The (11-20) facet of BaMg2Zn2Ge2 (space group R-3m, #166) (4.5 Å film) was studied in HSE, where its computed bandgap energy equals 0.5 eV.
Within HISS, an atomically thin sheet of IrCo3Te8 (space group C2/m, #12) (2 layers) is found to have a computed bandgap energy of 0.0 eV.
A sheet of SnInS2Br (space group P21/m) (2 layers) was studied in WC, where its computed bandgap energy equals 1.4 eV.
The (010) surface of Ag2CdSiSSe3 (space group Cm) (8.2 Å film) was studied in r2SCAN+D3(BJ)-ATM, where its computed bandgap energy equals 1.7 eV.
The (110) facet of Mn4Fe2PtNi3 (space group P4mm, #99) (6.0 Å film) was studied in HSE, where its computed bandgap energy equals 0.0 eV.
The (10-11) facet of Mg4Au2In (space group R-3m, #166) (4.0 Å film) was studied in HSE, where its computed bandgap energy equals 0.0 eV.
La4Te2SeS (space group P2/m, #10) was studied in HSE, where its computed bandgap energy equals 0.0 eV.
CdBeZnHgTe4 (space group I-4, #82) was studied in HSE, where its computed bandgap energy equals 1.7 eV.
Within HSE, Be4Hg2Zn2Te5Se3 (space group Cm, #8) is found to have a computed bandgap energy of 1.4 eV.
brookite TiO2 (space group Pbca) was studied in HSE, where its computed bandgap energy equals 3.8 eV. In experiments on it, the band gap is 3.12 eV (brookite).
Ba2SO (space group P-4m2, #115) was studied in DD-r2SCANH, where its computed bandgap energy equals 4.1 eV.
Within HSE12s, the (11-20) facet of KCdBiCl6 (space group P312, #149) (13.8 Å film) is found to have a computed bandgap energy of 4.6 eV.
Within rVV10, an atomically thin sheet of chromium disulfide (CrS2) (space group R3m, #160) (3 layers) is found to have a computed bandgap energy of 0.4 eV.
Within HSE, Fe2PtNi (space group R-3m, #166) is found to have a computed bandgap energy of 0.0 eV.
Within r²SCAN, the (010) facet of tin monoxide (SnO) (space group P2_12_12_1, #19) (10.9 Å film) is found to have a computed bandgap energy of 1.5 eV. Experiment gives bulk SnO (P4/nmm) a band gap of 0.7 eV (indirect, approximate).
The (010) surface of Ca2GaAl2 (space group C2/m) (8.9 Å film) was studied in r²SCAN, where its computed bandgap energy equals 0.0 eV.